{"formula": "GeSiC", "sg": "P3m1", "case": "-1% strain applied along the [0001] axis", "xc": "DFT-PBEsol", "volume [Å³/atom]": 13.8}